Task: estimate the PBE+D3(BJ) result for AlAgO₂ in P4/mmm, No. 123 (in the unit cell of AgGaO₂) (remark: doubtful).
Answer: density of states N(E) averaged over approximately E_F ± 0.2 eV 0.181 states/eV per atom

Task: estimate the PBE result for SnSrBa in Imm2, No. 44.
Answer: volume per atom 42.8 Å3/atom

Q: What does PBE give for anti-K2NiF4-type Ca₄As₂O?
A: The volume per atom is 23.1 Å3/atom.

Q: What does PBE give for AgCrS2 in R-3m (on the lattice of AuCrS2)?
A: The effective mass of electrons is 0.59 m_0.

Task: estimate the Stillinger-Weber (force field) result for Zn₃HgS₄ in Pm, No. 6 (+3% (010) biaxial strain).
Answer: volume per atom 21.5 Å3/atom

Task: estimate the PBEsol result for Co2HfSi2 in I4/mmm (+1.6% biaxial strain in the (001) plane).
Answer: ε_zz (z normal to the (001) plane) -1.327 %

Task: estimate the PBE result for TaAlMg₂O₆ in P4/mmm, No. 123.
Answer: calculated energy gap 1.70 eV

Task: estimate the PBE result for GaAlAs2 in P3m1.
Answer: elastic stiffness coefficient c33 137.3 GPa, elastic stiffness coefficient c44 31.61 GPa, ν (Hill average) 0.247, Vickers hardness (empirical model) 5.840 GPa, isotropic aggregate V_P 5.177 km/s and transverse elastic wave velocity in the polycrystal 3.002 km/s

Q: What does r2SCAN give for Pd₂CoFe in Fm-3m, No. 225 (in the unit cell of FeCoMn₂)?
A: The density of states N(E) averaged over approximately E_F ± 0.2 eV is 0.639 states/eV per atom, the average band velocity magnitude at E_F is 4.514 10⁵ m/s, the degree of spin polarisation around E_F is -74.27 % and the largest single-site spin moment (m_max) is 3.173 μ_B.

Q: What does PBEsol give for ZrHfSe₄ in R-3m, No. 166?
A: The crystallographic density D_x is 7.692 g/cm^3, the average nearest-neighbour interatomic distance is 2.661 angstrom, the unit-cell parameter a is 4.953 angstrom, the unit cell dimension c is 17.85 angstrom and the average distance from the Se site to its 4 nearest neighbors is 2.823 angstrom.

Q: What does r2SCAN give for TiHfScCuO₆ in R3, No. 146?
A: The volume per atom is 11.4 Å3/atom.

Q: What does PBEsol give for La2TaNbO8 in C2 (-2.25% biaxial strain in the (100) plane)?
A: The volume per atom is 13.2 Å3/atom.